PET-OMat-S (machine-learned potential) predicts that tetragonal Ga2SnTe (No. 122) has a bulk elastic modulus of 35 GPa.